DFT results

| formula | symmetry | method | remark | result |
|---|---|---|---|---|
| triclinic Na₄MoO₂N₂ | P-1, no. 2 | r²SCAN | - | conduction-band density-of-states effective mass 1.0 mₑ; effective density of states at the conduction band edge at 300 K 2.5e+19 per cm³; splitting between the lowest and second-lowest conduction bands 0.38 eV; m_h 6.5 mₑ; valence band DOS mass 10 mₑ; valence band effective density of states N_v at 300 K 8.3e+20 per cm³ |
| Y8PtIn2 | C2/m | r²SCAN | - | indium 5p occupation number per atom 2.6; occupied In 5p band centre relative to E_F -1.74 eV |
| monoclinic K₂Er₂PaS₆ | C2/m, no. 12 | r²SCAN+rVV10 shifted to the HSE06 gap | - | RI (λ = 589 nm, ⊥ ab plane) 2.08; index of refraction along b at a wavelength of 589 nm 2.56; refractive index along the a axis at 589 nm 2.57 |
| monoclinic Zn₂VO₄ | C2/m, no. 12 | r²SCAN+U shifted to the HSE06 gap | - | photon energy at which the direct absorption coefficient reaches 1 μm⁻¹ 2.95 eV; calculated energy difference ΔE (absorption onset minus band gap) 0.11 eV; photon energy at which the direct absorption coefficient reaches 10 μm⁻¹ 4.06 eV; direct optical absorption coefficient α at λ = 589 nm 0.00 per μm; ideal solar cell efficiency for a 0.5 μm thick absorber with direct absorption only 4.5 % |
| Sr2AuZn4Sn3 | P-4m2 | r²SCAN | - | real permittivity ε′ at 633 nm 9.0; ε″(633 nm) 24 |
| tetragonal Ca₂Pd₃AuAl₄ | P-4m2, no. 115 | r²SCAN | - | plasma energy 5.04 eV; r.m.s. Fermi speed 6.30 ×10⁵ m/s; λ × ρ_0 13.0 ×10⁻¹⁶ Ω m²; minimum plasma frequency 4.19 eV; maximum Drude plasma frequency 5.42 eV; ρλ product along the best axis 11.0 ×10⁻¹⁶ Ω m² |
| orthorhombic La₃GeC | Pmc2₁, no. 26 | r²SCAN | - | volume 27 Å³ per atom |
| orthorhombic Pt₅Cu₃ | Cmmm, no. 65 | r²SCAN | - | density of electronic states at ε_F 0.76 per eV per atom |
| trigonal barium copper tin sulfide | P3₁21, no. 152 | r²SCAN shifted to the HSE06 gap | - | calculated energy difference ΔE (absorption onset minus band gap) 0.03 eV; photon energy at which the direct absorption coefficient reaches 10 μm⁻¹ 2.51 eV; direct optical absorption coefficient α at λ = 589 nm 5.8 per μm; ideal solar cell efficiency for a 0.5 μm thick absorber with direct absorption only 28.7 % |
| rhombohedral potassium bismuth disulfide | R-3m, no. 166 | r²SCAN+rVV10 | - | avg. Bader charge (K) 0.80 e; avg. Bader charge (Bi) 1.38 e; avg. Bader charge (S) -1.09 e |
| hexagonal Dy₆FeTe₂ | P-62m, no. 189 | r²SCAN+rVV10 | metallic, and in good metals electrons carry most of the heat | ratio of bulk modulus to shear modulus 1.72; longitudinal speed of sound 3.48 km/s; speed of sound (transverse waves) 1.99 km/s; average acoustic velocity 2.21 km/s; characteristic Debye temperature Θ 222 K; minimum phonon thermal conductivity 0.47 W m-1 K-1 |
| monoclinic As₂Se₂S | C2/m, no. 12 | r²SCAN+rVV10 | - | hole effective mass m_h* at 25° from [100] 0.50 mₑ; b-axis hole effective mass 0.77 mₑ; effective hole mass along a direction tilted 25° from the normal to the a–b plane 1.5 mₑ |
| LaCoSn2Bi | P4/mmm | r²SCAN+rVV10 | - | Fermi-level density of states g(E_F) in the presence of SOC 0.60 per eV per atom |
| orthorhombic Li₂CuTaS₄ | Pmn2₁, no. 31 | r²SCAN | - | SOC-corrected cohesive energy 4.41 eV/atom |
| RbLiMn2I8 | P-3 | r²SCAN+U+rVV10 | - | rubidium 4p occupation number per atom 6.0; occupied Rb 4p band centre relative to E_F -10.38 eV; manganese 3d occupation number per atom 5.3; occupied Mn 3d band centre relative to E_F -3.76 eV; iodine 5p occupation number per atom 5.4; occupied I 5p band centre relative to E_F -1.55 eV |
| orthorhombic CaPt₅Si₂ | Immm, no. 71 | r²SCAN | - | elastic constant C11 233 GPa; elastic constant C12 124 GPa; elastic constant C13 131 GPa; elastic constant C22 362 GPa; elastic constant C23 140 GPa; elastic constant C33 229 GPa |